Simulation summary

r2SCAN meta-GGA gives HfGa₂ intermetallic [I4₁/amd, no. 141] a formation enthalpy of -0.5 eV/atom.

r2SCAN+rVV10 predicts that cesium silver arsenide (Cs₂AgAs) [Cmcm, no. 63] has a formation enthalpy of -0.5 eV/atom.

r2SCAN meta-GGA gives sodium zirconium nitride (Na₂Zr₇N₁₀) [C2/m, no. 12] a formation enthalpy of -1.6 eV/atom.

When V2O5 (Pmmn) is measured, the formation enthalpy is -373 kcal/mol (298 K). r2SCAN+D4 gives V2O5 [P42/m] a formation enthalpy of -2.4 eV/atom.

r2SCAN+rVV10 predicts that AlGaSi₂Se₂ [R3̄m, no. 166] has a formation enthalpy of -0.5 eV/atom.

r2SCAN meta-GGA gives TiRh₃Zn₂ intermetallic [P4/nmm, no. 129] a formation enthalpy of -0.7 eV/atom.

r2SCAN meta-GGA gives Ta₁₈EuLi₁₇O₃₅N [Cm, no. 8] a formation enthalpy of -2.5 eV/atom.

r2SCAN meta-GGA gives Ho2CoGe6 [Cmce] a formation enthalpy of -0.5 eV/atom.

r2SCAN+U gives tantalum molybdenum oxide (Ta₂MoO₆) [C2/m, no. 12] a formation enthalpy of -2.7 eV/atom.

optB86b-vdW predicts that sodium lithium magnesium telluride (NaLiMgTe₂) [P3m1, no. 156] has a formation enthalpy of -1.0 eV/atom.

r2SCAN meta-GGA predicts that YLuCs₂Si₂S₈ [C2, no. 5] has a formation enthalpy of -1.6 eV/atom.

r2SCAN meta-GGA gives magnesium tin oxide (Mg₆SnO₈) [Fm3̄m, no. 225] a formation enthalpy of -2.7 eV/atom.

r2SCAN+U predicts that HgCu₁₅LaSr₃₉O₆₄ [C2, no. 5] has a formation enthalpy of -2.3 eV/atom.

r2SCAN+rVV10 gives Cd₁₁Hg₉Te₄S₁₆ [P4̄, no. 81] a formation enthalpy of -0.5 eV/atom.

r2SCAN+rVV10 predicts that Sc₂CdSeS₃ [R3̄m, no. 166] has a formation enthalpy of -1.8 eV/atom.

r2SCAN+rVV10 gives MoGaAl intermetallic [Amm2, no. 38] a formation enthalpy of -0.3 eV/atom.